Calculated properties

r²SCAN+rVV10 run on vitreous ZrSiO4, one Kr atom, energetically preferred site in one glass model, centered 2.41 Å from the nearest atom of the unperturbed network, closest approach Kr–O at 2.69 Å, guest at rest (remark: a learned potential made the glass) finished: maximum guest harmonic frequency in the frozen-host approximation = 170 cm^-1, harmonic wavenumber ν̃ of the 2nd highest guest mode in a rigid glass matrix = 120 cm^-1, 3rd highest harmonic normal-mode frequency of the gas species with the glass network fixed = 80 cm^-1